DFT results

[PBE+D3(BJ)] Zn2PI (No. 156): enthalpy of formation = -0.34 eV/atom
[MACE-MPA-0 (machine-learned potential)] Co2Pd (No. 164), ε_biax = +1.5% in the (0001) plane: strain-induced change in total energy = 6.556 meV per atom, avg. in-plane stress (+ = tension) = 5.299 GPa